First-principles data

Pd2C in I4/mcm; mBEEF (remark: doubtful); volume per atom 12.2 Å^3/atom
Hg2 Se4 Si1 in I-42m, cell parameters taken from Hg2SiS4; DFT-PBEsol; Hill-averaged shear modulus GH 12.67 GPa; E_VRH 35.27 GPa; C11 75.77 GPa; C12 36.19 GPa; C13 51.62 GPa
tetragonal TaRu, +1% biaxial strain in (100), no Poisson relaxation; DFT-r2SCAN; mean nearest-neighbor separation 2.763 Å; min. Ru–1NN distance 2.763 Å; largest Ru–ligand distance in the first coordination shell 3.431 Å
K2 N2 Ti1 in P-3m1, +1.2% biaxial strain parallel to (0001); rev-vdW-DF2; volume per atom 18.6 Å^3/atom
Cu6 Se1 in R-3m; DFT-r2SCAN; volume per atom 13.1 Å^3/atom
Sr2Ca2Bi2Se in I4/mmm, at 2 GPa; DFT-r2SCAN; calculated energy gap 0.99 eV
Li6AsP in P-6m2; WC; Hill-averaged shear modulus GH 30.74 GPa; E_VRH 71.58 GPa; C11 88.25 GPa; C12 20.92 GPa; C13 2.39 GPa
Al2 Cd2 Se3 Te2 in P-3m1, cell parameters taken from Mg2Al2Se3Te2; DD-r²SCANH; calculated Eg^dir 2.002 eV
Mo1 Ta2 W4 in R-3m, [0001] axis strained uniaxially by -1.2%; EAM (force field); E_strain 2.490 meV/atom; uniaxial stress σ (positive in tension) -4.119 GPa
Sn1 Sr2 Te3 in P-3m1; DFT-PBEsol; directional harmonic mean hole mass ⟨1/mh*⟩⁻¹ 0.456 m0; Hill-averaged shear modulus GH 22.29 GPa; E_VRH 56.08 GPa; C11 65.73 GPa; C12 18.53 GPa
Ag6 Au2 Sb1 in Immm; DFT-PBEsol; formation enthalpy 0.00 eV atom⁻¹
Dy1 Pt1 Sb1 in I-4m2, [001] axis strained uniaxially by -1%; DFT-PBEsol; density of electronic states g(E) within roughly 0.4 eV on either side of the Fermi level 1.974 states/eV per atom; max. atomic spin moment ms 4.719 μB; E_strain 15.83 meV/atom; uniaxial stress σ (positive in tension) -0.894 GPa